Relaxed structures from a DFT study of Hf on Pt's site at the 1/2⟨110⟩ edge dislocation in Pt (Fm-3m)

They can include metastable forms and reference structures, such as a clean host or a free molecule. Learned potentials proposed many of the starting structures, and made any amorphous part.

The defect in the dipole's cell (HfPt743), relaxed in PBEsol with the first 508 atoms held:
744
Lattice="43.3988 0 0 0.072 27.0599 2.4003 0 0 9.6012" pbc="T T T"
Pt 17.412 1.173 0.75
Pt 43.316 1.232 0.742
Pt 14.518 1.335 0.722
Pt 2.809 1.381 0.715
Pt 5.726 1.518 0.681
Pt 11.602 1.488 0.688
Pt 8.665 1.58 0.66
Pt 23.445 7.534 0.747
Pt 37.28 7.6 0.739
Pt 20.682 7.667 0.737
Pt 40.041 7.738 0.734
Pt 17.937 7.819 0.743
Pt 42.781 7.883 0.747
Pt 40.439 1.08 0.767
Pt 26.212 7.436 0.76
Pt 28.977 7.391 0.767
Pt 31.743 7.41 0.764
Pt 34.511 7.485 0.752
Pt 2.082 8.025 0.79
Pt 15.229 7.973 0.779
Pt 12.57 8.113 0.848
Pt 4.732 8.146 0.865
Pt 9.952 8.165 0.94
Pt 7.347 8.165 0.953
Pt 4.16 3.632 1.438
Pt 13.181 3.594 1.448
Pt 7.147 3.736 1.368
Pt 10.206 3.72 1.379
Pt 38.896 3.206 1.547
Pt 18.976 3.287 1.53
Pt 16.093 3.446 1.497
Pt 41.762 3.354 1.523
Pt 1.244 3.5 1.489
Pt 27.621 9.682 1.561
Pt 30.361 9.668 1.561
Pt 33.1 9.714 1.558
Pt 24.885 9.754 1.558
Pt 35.837 9.81 1.553
Pt 22.155 9.873 1.556
Pt 38.565 9.943 1.554
Pt 19.439 10.027 1.564
Pt 41.279 10.098 1.567
Pt 16.738 10.197 1.588
Pt 0.58 10.257 1.594
Pt 3.273 10.402 1.622
Pt 14.047 10.358 1.616
Pt 5.969 10.489 1.647
Pt 11.354 10.469 1.641
Pt 38.444 16.843 1.582
Pt 19.589 16.937 1.589
Pt 41.15 17.002 1.604
Pt 0.471 17.15 1.611
Pt 16.879 17.1 1.604
Pt 14.154 17.236 1.605
Pt 3.203 17.269 1.608
Pt 5.941 17.346 1.603
Pt 11.42 17.329 1.602
Pt 8.681 17.368 1.6
Pt 8.66 10.507 1.666
Pt 8.688 5.866 1.974
Pt 5.533 5.843 2.118
Pt 2.531 5.758 2.249
Pt 11.842 5.82 2.151
Pt 20.533 5.422 2.327
Pt 37.377 5.354 2.34
Pt 40.203 5.492 2.32
Pt 17.694 5.571 2.301
Pt 43.044 5.632 2.295
Pt 14.817 5.712 2.26
Pt 4.418 26.31 2.348
Pt 29.001 11.949 2.362
Pt 26.279 11.996 2.363
Pt 31.724 11.967 2.362
Pt 34.446 12.041 2.363
Pt 23.561 12.097 2.366
Pt 20.851 12.245 2.371
Pt 37.163 12.164 2.366
Pt 39.872 12.318 2.374
Pt 18.147 12.415 2.383
Pt 42.578 12.48 2.388
Pt 1.885 12.632 2.4
Pt 15.444 12.582 2.395
Pt 4.597 12.744 2.408
Pt 12.735 12.714 2.404
Pt 7.311 12.796 2.412
Pt 10.022 12.786 2.411
Pt 39.657 19.212 2.425
Pt 18.365 19.305 2.425
Pt 15.608 19.448 2.42
Pt 42.407 19.356 2.429
Pt 1.774 19.486 2.419
Pt 4.543 19.587 2.405
Pt 7.31 19.64 2.396
Pt 10.076 19.632 2.397
Pt 12.842 19.562 2.407
Pt 42.058 26.018 2.387
Pt 15.921 26.121 2.374
Pt 1.537 26.17 2.368
Pt 13.036 26.275 2.353
Pt 1.36 1.307 3.129
Pt 15.967 1.255 3.136
Pt 13.063 1.415 3.107
Pt 4.264 1.453 3.1
Pt 10.136 1.548 3.07
Pt 7.193 1.566 3.065
Pt 35.895 7.538 3.145
Pt 22.062 7.597 3.141
Pt 19.306 7.742 3.137
Pt 38.662 7.667 3.135
Pt 41.415 7.81 3.138
Pt 39.002 1.004 3.178
Pt 18.854 1.091 3.163
Pt 41.877 1.156 3.155
Pt 27.594 7.406 3.165
Pt 30.36 7.392 3.167
Pt 33.126 7.441 3.159
Pt 24.828 7.48 3.154
Pt 16.577 7.897 3.157
Pt 0.738 7.955 3.165
Pt 13.893 8.047 3.209
Pt 3.413 8.092 3.224
Pt 35.79 14.391 3.163
Pt 38.496 14.54 3.175
Pt 19.528 14.634 3.18
Pt 41.202 14.703 3.189
Pt 16.824 14.803 3.191
Pt 0.512 14.858 3.198
Pt 14.113 14.948 3.196
Pt 3.228 14.984 3.2
Pt 11.395 15.045 3.199
Pt 5.949 15.063 3.201
Pt 8.673 15.086 3.201
Pt 40.861 21.53 3.245
Pt 17.132 21.625 3.233
Pt 0.288 21.669 3.225
Pt 3.105 21.793 3.205
Pt 14.31 21.76 3.21
Pt 5.91 21.883 3.187
Pt 8.705 21.911 3.182
Pt 11.502 21.864 3.191
Pt 6.042 8.174 3.312
Pt 11.258 8.158 3.294
Pt 8.649 8.152 3.365
Pt 5.642 3.694 3.805
Pt 8.679 3.743 3.753
Pt 11.704 3.664 3.817
Pt 40.328 3.28 3.936
Pt 17.537 3.367 3.915
Pt 43.2 3.428 3.908
Pt 14.642 3.522 3.876
Pt 2.696 3.568 3.866
Pt 26.252 9.711 3.96
Pt 28.991 9.667 3.962
Pt 31.731 9.684 3.96
Pt 23.519 9.808 3.956
Pt 34.469 9.757 3.956
Pt 20.795 9.947 3.958
Pt 37.202 9.873 3.952
Pt 39.924 10.019 3.959
Pt 18.087 10.111 3.975
Pt 42.631 10.178 3.98
Pt 1.927 10.334 4.009
Pt 15.392 10.281 4.002
Pt 12.701 10.422 4.028
Pt 4.62 10.455 4.034
Pt 39.795 16.923 3.995
Pt 18.236 17.021 3.999
Pt 42.508 17.078 4.01
Pt 1.836 17.214 4.011
Pt 15.518 17.173 4.006
Pt 4.572 17.314 4.006
Pt 12.788 17.289 4.004
Pt 7.311 17.365 4.002
Pt 10.051 17.356 4.001
Pt 42.165 23.816 4.018
Pt 15.818 23.917 4.005
Pt 1.624 23.961 3.997
Pt 4.471 24.086 3.977
Pt 12.964 24.055 3.982
Pt 7.304 24.162 3.959
Pt 10.127 24.151 3.961
Pt 7.317 10.505 4.061
Pt 10.005 10.495 4.056
Pt 7.119 5.864 4.41
Pt 10.266 5.852 4.442
Pt 4.008 5.808 4.603
Pt 13.348 5.773 4.622
Pt 21.946 5.351 4.739
Pt 38.789 5.422 4.731
Pt 19.116 5.496 4.715
Pt 16.263 5.643 4.684
Pt 41.62 5.563 4.709
Pt 1.079 5.698 4.677
Pt 11.596 26.341 4.74
Pt 5.856 26.368 4.736
Pt 8.725 26.417 4.723
Pt 35.968 5.289 4.751
Pt 24.919 12.04 4.765
Pt 27.64 11.965 4.763
Pt 30.363 11.95 4.762
Pt 33.086 11.997 4.763
Pt 35.806 12.097 4.764
Pt 22.205 12.166 4.768
Pt 38.518 12.239 4.769
Pt 19.498 12.329 4.777
Pt 41.225 12.399 4.781
Pt 16.796 12.501 4.79
Pt 0.532 12.559 4.795
Pt 3.24 12.694 4.805
Pt 14.09 12.654 4.8
Pt 5.954 12.777 4.811
Pt 8.666 12.799 4.812
Pt 11.379 12.758 4.808
Pt 41.029 19.284 4.829
Pt 0.39 19.424 4.825
Pt 16.989 19.379 4.824
Pt 3.159 19.541 4.813
Pt 14.225 19.51 4.814
Pt 5.927 19.62 4.8
Pt 8.693 19.644 4.795
Pt 11.458 19.604 4.801
Pt 40.621 25.941 4.799
Pt 17.364 26.039 4.785
Pt 0.098 26.094 4.778
Pt 2.978 26.243 4.759
Pt 14.478 26.2 4.764
Pt 43.316 1.232 5.543
Pt 14.518 1.335 5.522
Pt 2.809 1.381 5.516
Pt 5.725 1.518 5.482
Pt 11.602 1.488 5.488
Pt 8.665 1.58 5.461
Pt 23.445 7.534 5.547
Pt 37.28 7.6 5.54
Pt 20.682 7.667 5.538
Pt 40.041 7.738 5.535
Pt 17.937 7.819 5.544
Pt 42.781 7.883 5.548
Pt 40.439 1.08 5.568
Pt 17.412 1.173 5.55
Pt 26.212 7.436 5.561
Pt 28.977 7.391 5.568
Pt 31.743 7.41 5.564
Pt 34.511 7.485 5.552
Pt 2.082 8.025 5.591
Pt 15.229 7.973 5.579
Pt 12.57 8.113 5.649
Pt 20.88 14.547 5.573
Pt 37.144 14.462 5.569
Pt 39.849 14.621 5.582
Pt 18.177 14.72 5.586
Pt 42.556 14.782 5.594
Pt 1.869 14.926 5.6
Pt 15.47 14.881 5.594
Pt 4.588 15.03 5.601
Pt 12.755 15.003 5.598
Pt 7.311 15.082 5.602
Pt 10.034 15.073 5.6
Pt 42.275 21.6 5.635
Pt 1.698 21.734 5.615
Pt 15.719 21.695 5.622
Pt 4.509 21.844 5.595
Pt 12.904 21.818 5.6
Pt 7.308 21.906 5.583
Pt 10.102 21.896 5.585
Pt 4.732 8.146 5.665
Pt 9.952 8.165 5.741
Pt 7.347 8.165 5.753
Pt 4.16 3.632 6.238
Pt 13.181 3.594 6.249
Pt 7.147 3.735 6.168
Pt 10.206 3.72 6.18
Pt 38.896 3.205 6.348
Pt 18.976 3.287 6.331
Pt 16.093 3.446 6.298
Pt 41.762 3.354 6.324
Pt 1.244 3.5 6.29
Pt 27.621 9.682 6.362
Pt 30.361 9.668 6.362
Pt 33.1 9.714 6.358
Pt 24.885 9.754 6.358
Pt 35.837 9.81 6.354
Pt 22.155 9.873 6.356
Pt 38.565 9.943 6.354
Pt 19.439 10.027 6.365
Pt 41.279 10.098 6.368
Pt 16.738 10.197 6.388
Pt 0.58 10.257 6.395
Pt 3.273 10.402 6.422
Pt 14.048 10.358 6.416
Pt 5.969 10.489 6.448
Pt 11.354 10.469 6.441
Pt 38.444 16.843 6.382
Pt 19.589 16.937 6.389
Pt 41.15 17.002 6.404
Pt 0.471 17.15 6.412
Pt 16.879 17.1 6.404
Pt 14.154 17.236 6.406
Pt 3.203 17.269 6.409
Pt 5.941 17.346 6.404
Pt 11.42 17.329 6.403
Pt 8.681 17.368 6.401
Pt 40.733 23.742 6.43
Pt 17.25 23.84 6.417
Pt 0.196 23.89 6.408
Pt 3.049 24.027 6.387
Pt 14.389 23.989 6.393
Pt 5.89 24.133 6.367
Pt 11.543 24.111 6.371
Pt 8.715 24.169 6.358
Pt 8.66 10.507 6.466
Pt 8.688 5.866 6.775
Pt 5.533 5.843 6.918
Pt 2.531 5.758 7.05
Pt 11.842 5.82 6.951
Pt 20.533 5.422 7.128
Pt 37.377 5.354 7.141
Pt 40.203 5.492 7.121
Pt 17.694 5.571 7.102
Pt 43.044 5.632 7.095
Pt 14.817 5.712 7.061
Pt 4.418 26.31 7.148
Pt 7.292 26.408 7.126
Pt 10.159 26.393 7.129
Pt 29.001 11.949 7.162
Pt 26.279 11.996 7.164
Pt 31.724 11.967 7.162
Pt 34.446 12.041 7.163
Pt 23.561 12.097 7.166
Pt 20.851 12.245 7.172
Pt 37.163 12.164 7.166
Pt 39.872 12.318 7.175
Pt 18.147 12.415 7.183
Pt 42.578 12.48 7.188
Pt 1.885 12.632 7.2
Pt 15.444 12.582 7.196
Pt 4.597 12.744 7.208
Pt 12.735 12.714 7.205
Pt 7.311 12.796 7.213
Pt 10.022 12.786 7.211
Pt 39.657 19.212 7.225
Pt 18.365 19.305 7.225
Pt 15.608 19.448 7.22
Pt 42.407 19.356 7.229
Pt 1.774 19.486 7.22
Pt 4.543 19.587 7.206
Pt 7.31 19.64 7.197
Pt 10.076 19.632 7.197
Pt 12.842 19.562 7.208
Pt 42.058 26.018 7.188
Pt 15.921 26.121 7.175
Pt 1.537 26.17 7.169
Pt 13.036 26.275 7.153
Pt 1.36 1.307 7.93
Pt 15.967 1.255 7.937
Pt 13.063 1.415 7.907
Pt 4.264 1.453 7.901
Pt 10.136 1.548 7.87
Pt 7.193 1.566 7.866
Pt 35.895 7.538 7.946
Pt 22.062 7.597 7.942
Pt 19.306 7.742 7.938
Pt 38.662 7.667 7.936
Pt 41.415 7.81 7.938
Pt 39.002 1.004 7.978
Pt 18.854 1.091 7.963
Pt 41.877 1.156 7.956
Pt 27.594 7.406 7.965
Pt 30.36 7.392 7.967
Pt 33.126 7.441 7.959
Pt 24.828 7.48 7.954
Pt 16.577 7.897 7.957
Pt 0.738 7.955 7.966
Pt 13.893 8.047 8.01
Pt 3.413 8.092 8.025
Pt 35.79 14.391 7.964
Pt 38.496 14.54 7.975
Pt 19.528 14.634 7.98
Pt 41.202 14.703 7.989
Pt 16.824 14.803 7.991
Pt 0.512 14.858 7.998
Pt 14.113 14.948 7.997
Pt 3.228 14.984 8.001
Pt 11.395 15.045 7.999
Pt 5.949 15.063 8.002
Pt 8.673 15.086 8.002
Pt 40.861 21.53 8.046
Pt 17.132 21.625 8.033
Pt 0.288 21.669 8.025
Pt 3.105 21.793 8.005
Pt 14.31 21.76 8.011
Pt 5.91 21.883 7.988
Pt 8.705 21.911 7.982
Pt 11.502 21.864 7.991
Pt 6.042 8.174 8.112
Pt 11.258 8.158 8.095
Pt 8.649 8.152 8.166
Pt 5.642 3.694 8.605
Pt 8.679 3.743 8.554
Pt 11.704 3.664 8.617
Pt 40.328 3.28 8.737
Pt 17.537 3.367 8.716
Pt 43.2 3.428 8.709
Pt 14.642 3.523 8.676
Pt 2.696 3.568 8.667
Pt 26.252 9.711 8.76
Pt 28.991 9.667 8.763
Pt 31.731 9.684 8.761
Pt 23.519 9.808 8.757
Pt 34.469 9.757 8.756
Pt 20.795 9.947 8.759
Pt 37.202 9.873 8.753
Pt 39.924 10.019 8.759
Pt 18.087 10.111 8.775
Pt 42.631 10.178 8.78
Pt 1.927 10.334 8.809
Pt 15.392 10.281 8.803
Pt 12.701 10.422 8.828
Pt 4.62 10.455 8.834
Pt 39.795 16.923 8.795
Pt 18.236 17.021 8.799
Pt 42.508 17.078 8.81
Pt 1.836 17.214 8.811
Pt 15.518 17.173 8.807
Pt 4.572 17.314 8.806
Pt 12.788 17.289 8.805
Pt 7.311 17.365 8.802
Pt 10.051 17.356 8.802
Pt 42.165 23.816 8.819
Pt 15.818 23.917 8.805
Pt 1.624 23.961 8.798
Pt 4.471 24.086 8.777
Pt 12.964 24.055 8.782
Pt 7.304 24.162 8.76
Pt 10.127 24.151 8.762
Pt 7.317 10.505 8.862
Pt 10.005 10.495 8.857
Pt 7.119 5.864 9.211
Pt 10.266 5.852 9.242
Pt 4.008 5.808 9.403
Pt 13.348 5.773 9.423
Pt 21.946 5.351 9.539
Pt 38.789 5.422 9.531
Pt 19.116 5.496 9.516
Pt 16.263 5.643 9.485
Pt 41.62 5.563 9.51
Pt 1.079 5.698 9.477
Pt 11.596 26.341 9.541
Pt 5.856 26.368 9.536
Pt 8.725 26.417 9.523
Pt 35.968 5.289 9.551
Pt 24.919 12.04 9.565
Pt 27.64 11.965 9.563
Pt 30.363 11.95 9.562
Pt 33.086 11.997 9.563
Pt 35.806 12.097 9.564
Pt 22.205 12.166 9.569
Pt 38.518 12.239 9.57
Pt 19.498 12.329 9.577
Pt 41.225 12.399 9.581
Pt 16.796 12.501 9.59
Pt 0.532 12.559 9.595
Pt 3.24 12.694 9.605
Pt 14.09 12.654 9.601
Pt 5.954 12.777 9.611
Pt 8.666 12.799 9.613
Pt 11.379 12.758 9.609
Pt 41.029 19.284 9.63
Pt 0.39 19.424 9.626
Pt 16.989 19.379 9.625
Pt 3.159 19.541 9.613
Pt 14.225 19.51 9.614
Pt 5.927 19.62 9.6
Pt 8.693 19.644 9.596
Pt 11.458 19.604 9.602
Pt 40.621 25.941 9.599
Pt 17.364 26.039 9.586
Pt 0.098 26.094 9.578
Pt 2.978 26.243 9.559
Pt 14.478 26.2 9.565
Pt 20.88 14.547 10.374
Pt 37.144 14.462 10.369
Pt 39.849 14.621 10.383
Pt 18.177 14.72 10.386
Pt 42.556 14.782 10.395
Pt 1.869 14.926 10.4
Pt 15.47 14.881 10.395
Pt 4.588 15.03 10.401
Pt 12.755 15.003 10.398
Pt 7.311 15.082 10.402
Pt 10.034 15.073 10.401
Pt 42.275 21.6 10.436
Pt 1.698 21.734 10.415
Pt 15.719 21.695 10.422
Pt 4.509 21.844 10.396
Pt 12.904 21.818 10.4
Pt 7.308 21.906 10.383
Pt 10.102 21.896 10.385
Pt 40.733 23.742 11.23
Pt 17.25 23.84 11.217
Pt 0.196 23.89 11.208
Pt 3.049 24.027 11.188
Pt 14.389 23.989 11.194
Pt 5.89 24.133 11.167
Pt 11.543 24.111 11.171
Pt 8.715 24.169 11.158
Pt 7.292 26.408 11.927
Pt 10.159 26.393 11.93
Pt 28.937 0.628 0.843
Pt 26.061 0.721 0.823
Pt 31.812 0.685 0.832
Pt 23.189 0.846 0.792
Pt 34.681 0.785 0.803
Pt 37.564 0.929 0.788
Pt 20.298 1.009 0.774
Pt 27.669 16.529 1.515
Pt 30.357 16.512 1.509
Pt 24.971 16.618 1.537
Pt 33.057 16.568 1.53
Pt 27.534 2.896 1.594
Pt 30.363 2.88 1.598
Pt 24.69 3 1.581
Pt 33.203 2.956 1.59
Pt 21.842 3.13 1.554
Pt 36.043 3.064 1.568
Pt 35.749 16.691 1.554
Pt 22.282 16.769 1.562
Pt 29.027 18.883 2.207
Pt 23.355 5.285 2.35
Pt 31.629 18.83 2.271
Pt 26.423 18.861 2.291
Pt 34.26 18.935 2.341
Pt 28.961 5.129 2.377
Pt 26.165 5.18 2.369
Pt 31.756 5.151 2.374
Pt 34.562 5.234 2.36
Pt 23.784 19.001 2.36
Pt 36.935 19.067 2.397
Pt 21.096 19.153 2.407
Pt 24.635 25.631 2.445
Pt 36.301 25.722 2.438
Pt 21.696 25.797 2.423
Pt 39.187 25.868 2.412
Pt 18.803 25.959 2.398
Pt 27.578 25.475 2.482
Pt 30.416 25.456 2.489
Pt 33.362 25.58 2.459
Pt 30.374 0.632 3.233
Pt 27.499 0.652 3.229
Pt 33.245 0.721 3.214
Pt 24.627 0.77 3.204
Pt 21.745 0.925 3.182
Pt 36.12 0.853 3.195
Pt 27.651 14.248 3.154
Pt 30.364 14.232 3.153
Pt 24.936 14.326 3.159
Pt 33.08 14.281 3.156
Pt 22.23 14.465 3.167
Pt 22.836 21.337 3.294
Pt 35.138 21.271 3.314
Pt 38.023 21.391 3.268
Pt 19.964 21.478 3.256
Pt 25.82 21.214 3.4
Pt 32.113 21.181 3.453
Pt 28.992 21.132 3.646
Pt 20.412 3.207 3.943
Pt 29.014 16.523 3.904
Pt 31.709 16.531 3.923
Pt 26.318 16.562 3.929
Pt 34.404 16.623 3.942
Pt 23.626 16.688 3.949
Pt 26.118 2.932 3.988
Pt 28.949 2.879 3.991
Pt 31.777 2.9 3.994
Pt 34.619 3.001 3.981
Pt 23.271 3.057 3.97
Pt 37.468 3.133 3.958
Pt 37.095 16.765 3.969
Pt 20.937 16.853 3.977
Pt 39.3 23.669 4.044
Pt 18.684 23.763 4.031
Pt 33.492 23.399 4.103
Pt 24.489 23.452 4.083
Pt 36.42 23.527 4.072
Pt 21.566 23.605 4.055
Pt 27.489 23.303 4.161
Pt 30.481 23.293 4.182
Pt 27.721 18.857 4.644
Pt 30.331 18.858 4.629
Pt 25.105 18.928 4.727
Pt 32.943 18.878 4.706
Pt 27.563 5.143 4.776
Pt 30.359 5.129 4.779
Pt 24.762 5.225 4.761
Pt 33.158 5.185 4.769
Pt 35.593 18.998 4.773
Pt 22.444 19.075 4.788
Pt 38.292 19.138 4.815
Pt 19.734 19.229 4.82
Pt 34.842 25.645 4.84
Pt 23.157 25.71 4.826
Pt 37.742 25.792 4.823
Pt 20.252 25.876 4.809
Pt 26.081 25.548 4.856
Pt 28.994 25.462 4.919
Pt 31.916 25.511 4.87
Pt 28.938 0.627 5.613
Pt 26.071 0.697 5.616
Pt 31.801 0.659 5.623
Pt 23.187 0.848 5.597
Pt 34.682 0.787 5.609
Pt 37.562 0.93 5.588
Pt 20.299 1.01 5.574
Pt 29.008 14.233 5.552
Pt 31.723 14.249 5.554
Pt 26.293 14.28 5.556
Pt 34.436 14.33 5.559
Pt 23.582 14.391 5.563
Pt 18.547 21.552 5.646
Pt 33.689 21.219 5.738
Pt 24.281 21.271 5.71
Pt 36.595 21.326 5.684
Pt 21.39 21.405 5.67
Pt 39.444 21.46 5.657
Pt 27.35 21.194 5.922
Pt 30.583 21.178 5.977
Pt 27.667 16.535 6.314
Pt 30.36 16.52 6.307
Pt 24.97 16.62 6.339
Pt 33.058 16.57 6.333
Pt 27.539 2.885 6.394
Pt 30.358 2.868 6.398
Pt 33.19 2.943 6.387
Pt 24.703 2.988 6.378
Pt 21.846 3.131 6.357
Pt 36.039 3.065 6.37
Pt 35.749 16.691 6.356
Pt 22.282 16.77 6.363
Pt 20.127 23.685 6.445
Pt 32.083 23.344 6.543
Pt 25.898 23.384 6.525
Pt 23.009 23.529 6.476
Pt 34.978 23.463 6.494
Pt 37.859 23.598 6.459
Pt 28.977 23.275 6.606
Pt 29.027 18.87 7.006
Pt 23.356 5.284 7.15
Pt 31.632 18.85 7.064
Pt 26.419 18.878 7.084
Pt 34.262 18.937 7.144
Pt 28.962 5.123 7.178
Pt 31.755 5.147 7.174
Pt 26.166 5.175 7.168
Pt 34.561 5.233 7.16
Pt 23.781 19.003 7.163
Pt 36.937 19.066 7.198
Pt 21.094 19.152 7.209
Pt 36.3 25.722 7.238
Pt 21.698 25.797 7.223
Pt 39.182 25.867 7.211
Pt 18.809 25.958 7.197
Pt 30.474 25.449 7.296
Pt 27.518 25.475 7.291
Pt 24.591 25.637 7.251
Pt 33.408 25.583 7.264
Pt 27.514 0.634 8.027
Pt 30.361 0.616 8.032
Pt 33.234 0.721 8.017
Pt 24.637 0.77 8.007
Pt 21.741 0.93 7.987
Pt 36.125 0.859 8
Pt 27.648 14.242 7.952
Pt 30.367 14.227 7.951
Pt 24.935 14.328 7.959
Pt 33.081 14.282 7.956
Pt 22.23 14.466 7.968
Pt 22.826 21.342 8.096
Pt 35.15 21.275 8.116
Pt 38.018 21.393 8.072
Pt 19.969 21.48 8.06
Pt 25.733 21.224 8.155
Pt 32.225 21.191 8.196
Pt 28.973 21.143 8.384
Pt 20.412 3.208 8.744
Pt 29.013 16.497 8.699
Pt 31.71 16.528 8.72
Pt 26.316 16.561 8.727
Pt 34.404 16.626 8.743
Pt 23.626 16.69 8.75
Pt 26.124 2.931 8.787
Pt 28.949 2.864 8.8
Pt 31.771 2.9 8.794
Pt 34.612 3.001 8.778
Pt 23.277 3.056 8.767
Pt 37.468 3.134 8.759
Pt 37.095 16.765 8.769
Pt 20.937 16.853 8.778
Pt 39.298 23.669 8.843
Pt 18.685 23.763 8.83
Pt 33.513 23.414 8.95
Pt 24.472 23.464 8.929
Pt 36.419 23.534 8.886
Pt 21.567 23.612 8.868
Pt 27.444 23.29 8.964
Pt 30.529 23.269 8.976
Pt 27.732 18.828 9.433
Pt 30.319 18.817 9.417
Pt 25.109 18.934 9.528
Pt 32.937 18.886 9.509
Pt 27.565 5.143 9.573
Pt 30.358 5.129 9.577
Pt 24.763 5.227 9.559
Pt 33.157 5.187 9.567
Pt 35.591 19 9.574
Pt 22.445 19.077 9.589
Pt 38.291 19.138 9.616
Pt 19.734 19.23 9.621
Pt 23.145 25.722 9.646
Pt 37.746 25.795 9.627
Pt 20.248 25.879 9.612
Pt 28.998 25.421 9.694
Pt 31.924 25.512 9.676
Pt 26.073 25.551 9.665
Pt 34.853 25.658 9.661
Pt 29.008 14.227 10.354
Pt 31.723 14.247 10.355
Pt 26.293 14.278 10.357
Pt 34.436 14.331 10.36
Pt 23.582 14.391 10.363
Pt 18.547 21.551 10.445
Pt 24.289 21.282 10.541
Pt 36.585 21.331 10.494
Pt 21.396 21.409 10.478
Pt 39.443 21.459 10.457
Pt 27.241 21.128 10.622
Pt 33.675 21.232 10.573
Pt 30.707 21.11 10.657
Pt 20.116 23.686 11.246
Hf 28.982 23.134 11.341
Pt 26.012 23.379 11.346
Pt 23.019 23.537 11.288
Pt 34.965 23.473 11.308
Pt 37.868 23.598 11.261
Pt 31.965 23.344 11.368
